{"compound": "gaseous Sn(iPr)(NMe2)2", "system": "name: bis(dimethylamido)(isopropyl)tin", "method": "ωB97X-D3(BJ)", "distance from central Sn to ligand C [Å]": 2.187, "distance from central Sn to ligand N [Å]": 2.037, "smallest angle between Sn–C and Sn–N bonds at the same Sn atom [°]": 103, "largest C–Sn–N bond angle [°]": 105, "angle between two Sn–N bonds [°]": 102}
{"compound": "InGaZnO₄ in the amorphous phase", "system": "O atom (of a hydroxyl; neighbours Ga at 1.98 Å (which has 5 O), In at 2.14 Å (6 O); H at 0.988 Å; 0.99 Å from the defect) at interstitial H (charge -1; as a hydroxyl; nearest metals Ga at 2.5 Å, In at 2.6 Å, Zn at 2.8 Å, Zn at 2.9 Å and In at 3.1 Å)", "method": "HSE06 on r2SCAN geometries", "remark": "such values missed their lab check; a learned potential made the glass; it may ionize in a larger cell; metals trap two of the electrons, and in HSE06 such forms are almost never as stable as charge +1", "¹⁷O quadrupole coupling C_Q (eQV_zz/h) [MHz]": 6.39, "EFG tensor asymmetry": 0.62}
{"compound": "O vacancy near the interface of nitrided SiO2 on Si(001)", "system": "5.0 Å into the amorphous SiO2 from interface 1, total charge 0, reaction: Si-Si + H2 → Si-H + H-Si", "method": "RPBE + transition-state theory with a kT/h prefactor", "remark": "one path at one site in one model; not checked against measurements", "log10 kf (kf in s⁻¹, ZPE-corrected) at 125 °C": -20.6, "log10 kf (kf in s⁻¹, ZPE-corrected) at 400 °C": -6.7, "log10(k_rev/s⁻¹) with zero-point energy correction at 125 °C": -9.7, "log10(k_rev/s⁻¹) with zero-point energy correction at 400 °C": -0.2}
{"compound": "zincblende SiGe", "space_group": "F4̄3m, No. 216", "system": "(Oᵢ + Oᵢ) complex, an ordered alloy, charge 0, atom: O with 1 Si at 1.62 Å and 1 Ge at 1.84 Å, part of the defect", "method": "PBEsol ΔSCF on r2SCAN geometries", "remark": "such values missed their lab check; one k-point can split like atoms by about 0.3 eV", "ΔEB(O 1s) relative to O_i (q = 0) [eV]": -0.02}
{"compound": "H on P's site in free-standing monolayer phosphorene", "method": "rev-vdW-DF2", "remark": "not checked against measurements", "formation energy when neutral (from H2 gas and black P) [eV]": 0.86, "formation energy when neutral (with P from the monolayer itself and the rest from the elements) [eV]": 0.97}
{"compound": "H-covered Si(111) with one adatom bound to each topmost Si", "system": "etch step (*Si)SiI3 + HCl(g) → *SiH + SiI3Cl(g) (HCl breaking the last Si-Si back bond), 1.15 nm² cell", "method": "RPBE//r2SCAN+rVV10", "remark": "not checked against measurements", "adsorption energy E_ads before reaction (negative = exothermic) [eV]": 0.05, "net energy change from isolated reactants to isolated products [eV]": -1.16, "reaction energy before product desorption (relative to isolated reactants) [eV]": -0.98, "desorption energy of the gas-phase product [eV]": -0.18}
{"compound": "amorphous gallium-zinc oxide (1:2 Ga:Zn)", "system": "Ga atom (bonded to 4 O; 3.78 Å from the defect) at an O vacancy holding two H (charge +2; as one H on metal and a hydroxyl; the missing O was bonded to 2 Ga and 1 Zn; nearest metals Ga at 1.8 Å, Ga at 1.9 Å, Zn at 2.3 Å, Zn at 2.7 Å and Zn at 3.6 Å)", "method": "r2SCAN", "remark": "such values missed their lab check; a learned potential made the glass; the sign means little, as η is near 1", "⁷¹Ga NMR quadrupolar coupling parameter C_Q [MHz]": 13.7, "EFG tensor asymmetry": 0.97}
{"compound": "reaction Ir(EtCp)(chd)* → Ir(cyclo[C(CHCH3)CHCHCHCH])(chd)* + H* on Ir(111) precovered with 7.4 O per nm²", "system": "1.61 nm² cell, chd: 1,3-cyclohexadiene", "method": "r2SCAN+rVV10//rev-vdW-DF2", "remark": "the same calculation in rev-vdW-DF2 missed its lab check on clean surfaces' barriers; the barrier may be too high, as the path starts above the reactants' lowest state; it binds differently on the clean surface", "transition-state energy relative to that on the clean surface, both referenced to the gas phase [eV]": 0.54}
{"compound": "hydroxylated m-ZrO₂(1̄11) at a bridging OH coverage of 4.5 nm⁻²", "system": "C atom (in C9H24N3Zr; bonded to 3 H and N; one of 3 alike) of the adsorbed product of the step O-H* + Zr(NEtMe)4 → O-Zr(NEtMe)3* + HNEtMe, coverage 0.75 per nm²", "method": "PBEsol ΔSCF on r2SCAN+rVV10 geometries", "remark": "not checked against measurements; the product may have lower forms", "C 1s binding energy shift relative to C bonded to 3 H and N in gas-phase TEMAZ [eV]": -0.80}
{"compound": "reaction AlCpI2* → AlCpI* + I* on Al/Ir-terminated IrAl(110)", "method": "harmonic transition-state theory on r2SCAN+rVV10//rev-vdW-DF2", "remark": "the same calculation in rev-vdW-DF2 missed its lab check on barriers; no saddle was found on the path", "log10 of the forward rate constant in s⁻¹ at 200 °C": 10.1, "log10 of the forward rate constant in s⁻¹ at 300 °C": 10.8, "log10 of the forward rate constant in s⁻¹ at 400 °C": 11.2, "log10(k_rev/s⁻¹) at 300 °C, per site at unit coverages": 6.0, "common logarithm of the reaction probability per molecule striking the surface from the gas at 300 °C": 0.0}
{"compound": "a-TiO₂ with chemisorbed Ru(CO)₃(tmm·H) (OH: 4.1 nm⁻², bound through O, formed from Ru(tmm)(CO)₃ + O-H*)", "system": "reaction Ru(CO)3(tmm·H)* + H2 → Ru(CO)2(tmm·H)(H2)* + CO, 1.46 nm² cell, gas at 10 Pa", "method": "transition-state theory on ωB97M-V//r2SCAN+rVV10", "remark": "not checked against measurements; a lower path may exist; one patch of a glass that a learned potential made; with estimated vibrations", "log10 of the net rate per site in s⁻¹ at 150 °C, ignoring competing reactions": -14.3, "log10 of the net rate per site in s⁻¹ at 250 °C, ignoring competing reactions": -10.9, "log10 of the net rate per site in s⁻¹ at 350 °C, ignoring competing reactions": -8.6, "log10 of the net rate per site in s⁻¹ at 450 °C, ignoring competing reactions": -7.0}
{"compound": "a-SiO₂ with a surface OH coverage of 4.1 per nm²", "system": "reaction [C2H2N3]* + Ru(EtCp)2 → EtCp* + [C2H2N3]Ru(EtCp) (Ru(EtCp)2 = bis(ethylcyclopentadienyl)ruthenium) at a full inhibitor layer of 1,2,4-triazole (bound by triazole + OH* → C2H2N3* + H2O; 3.4 per nm²), 1.45 nm² cell", "method": "HSE06-D3(BJ)//r2SCAN+rVV10", "remark": "not checked against measurements; one patch of a glass that a learned potential made; the by-product is still bonded; the slab has a lower form", "E_rxn (isolated reactants to intermediate, byproduct retained) [eV]": 1.33}